Calculated properties

| Formula | System | Functional | Magnetic moment within the Ru's atomic spheres (at 153.13 fs) [μB] | Magnetic moment within the Ru's atomic spheres (at 203.77 fs) [μB] |
|---|---|---|---|---|
| clean RuAl(110) | recoil ejection of Ru from the surface, kick along the outward normal to the Ru atom, which has 4 Ru-Ru and 6 Ru-Al bonds to the surface and is outermost, 1.00 nm² cell at 0 K, one trajectory after a recoil of 7.863 eV | r²SCAN molecular dynamics | 3.18 | 3.26 |